Q: What does r²SCAN give for orthorhombic Ge6 Li1 Sr2 (space group Amm2)?
A: The volume per atom is 22.4 Å³ per atom.

Q: What does r²SCAN give for tetragonal Au2 Ba1 Ge2 (space group I4/mmm)?
A: The volume per atom is 22.9 Å³ per atom.